DFT results

Q: What does r2SCAN+SOC give for Pb5SSe2Te2 in I4mm?
A: The hole effective mass (harmonic mean over directions) is 0.174 mₑ.